We ran HSE06 on La7YGa8O24 in R32 and found that its magnetization M is 0.00 μB/atom.
When InTaO3 in C2/m is calculated with r2SCAN, the magnetization M is 0.00 μB/atom.
We ran r2SCAN on rock-salt ZrN in Fm-3m and found that its magnetization M is 0.00 μB/atom.
We ran r2SCAN on Mn3Ru6Sn2Sb in P-3m1 and found that its magnetization M is 0.00 μB/atom.
When dititanium carbide in P-3m1 is calculated with r2SCAN, the magnetization M is 0.00 μB/atom.
We ran r2SCAN on Ta2Cu2In in P4/nmm and found that its magnetization M is 0.00 μB/atom.
We ran r2SCAN on W5Mo4Re3Si24 in C2/m and found that its magnetization M is 0.00 μB/atom.
We ran r2SCAN on LiCa3ErO5 in Cc (remark: 4f moments left out) and found that its magnetization M is 0.00 μB/atom.
We ran r2SCAN+rVV10 on Sr3Cl2F4 in I4/mmm and found that its magnetization M is 0.00 μB/atom.
We ran r2SCAN on Mn3Pt7Au2 in C2221 and found that its magnetization M is 1.12 μB/atom.
We ran HSE06 on Ba2GaSbO6 in Fm-3m and found that its magnetization M is 0.00 μB/atom.
When lithium strontium orthosilicate in I-42m is calculated with HSE06, the magnetization M is 0.00 μB/atom.